First-principles data

Q: What does r²SCAN+rVV10 shifted to the HSE06 gap give for MgSb2Te4 [C2/m]?
A: The refractive index at 589 nm for light polarized along c is 4.91, the index of refraction along b at a wavelength of 589 nm is 5.37 and the refractive index n at 589 nm for polarisation normal to (100) is 6.03.

Task: estimate the r²SCAN+rVV10 shifted to the HSE06 gap result for At1 Cl1 Eu1 [Pnma, orthorhombic].
Answer: a-axis refractive index at 589 nm 2.12, index of refraction along b at a wavelength of 589 nm 2.13 and refractive index at 589 nm for light polarized along c 2.10

Q: What does r²SCAN shifted to the HSE06 gap give for KBC9N3F5 [P21/c]?
A: The index of refraction along b at a wavelength of 589 nm is 1.51, the refractive index n at 589 nm for polarisation normal to (100) is 1.65 and the refractive index at 589 nm for light polarized along c is 1.70.

Task: estimate the r²SCAN+rVV10 shifted to the HSE06 gap result for Cs2ReBr5F [I4mm].
Answer: refractive index for 589 nm light polarised normal to the c axis 1.97 and refractive index at 589 nm for light polarized along c 1.85

Q: What does r²SCAN shifted to the HSE06 gap give for RbCu2H3Se2O10 [C2/m]?
A: The refractive index at 26° from [001] at a wavelength of 589 nm is 1.70, the index of refraction along b at a wavelength of 589 nm is 1.72 and the RI at 589 nm (vibration direction 52° from a) is 1.79.

Q: What does r²SCAN shifted to the HSE06 gap+SOC give for the Zr-Pd-In-Bi compound Zr2Pd2InBi [I-42d, tetragonal]?
A: The refractive index for 589 nm light polarised normal to the c axis is 5.04 and the refractive index at 589 nm for light polarized along c is 5.29.

Task: estimate the r²SCAN shifted to the HSE06 gap result for Al10 O19 Si2 [Pm, monoclinic].
Answer: RI at 589 nm (vibration direction 21° from a) 1.60, refractive index at 21° from [001] at a wavelength of 589 nm 1.61 and index of refraction along b at a wavelength of 589 nm 1.62

Q: What does r²SCAN+rVV10 shifted to the HSE06 gap give for potassium strontium yttrium chloride (KSrYCl6) [P-31c, trigonal]?
A: The refractive index for 589 nm light polarised normal to the c axis is 1.65 and the refractive index at 589 nm for light polarized along c is 1.63.

Task: estimate the r²SCAN shifted to the HSE06 gap result for Ra2Cd(PO4)(P2O7) [Imm2].
Answer: a-axis refractive index at 589 nm 1.32, index of refraction along b at a wavelength of 589 nm 1.67 and refractive index at 589 nm for light polarized along c 1.39

Q: What does r²SCAN shifted to the HSE06 gap give for K3(HF)2(HSO4)(SO4) [C2]?
A: The refractive index at 52° from [001] at a wavelength of 589 nm is 1.48, the RI at 589 nm (vibration direction 32° from a) is 1.50 and the index of refraction along b at a wavelength of 589 nm is 1.50.

Task: estimate the r²SCAN+rVV10 shifted to the HSE06 gap result for Cs4LaPm3Se8 [R-3m].
Answer: refractive index for 589 nm light polarised normal to the c axis 2.48 and refractive index at 589 nm for light polarized along c 2.35

Q: What does r²SCAN+U shifted to the HSE06 gap give for radium uranium oxide (Ra2UO4) [Pbam, orthorhombic]?
A: The a-axis refractive index at 589 nm is 2.20, the index of refraction along b at a wavelength of 589 nm is 2.05 and the refractive index at 589 nm for light polarized along c is 2.11.